Calculated properties

| compound | space group | system | method | isomer shift δ(¹¹⁹Sn) [mm/s] |
|---|---|---|---|---|
| Zn2SnSiAs4 | I-4 | element: Sn | r2SCAN+rVV10, calibrated | 1.80 |